Computed values

Compound	System	Functional	As–P distance to the 2nd nearest P atom [Å]	k_stretch(As–P) for the 2nd closest P atom to As [eV/Å²]
zinc-blende BP	As in an interstitial position (As_{i}), defect charge of +1	r2SCAN meta-GGA	2.45	5.9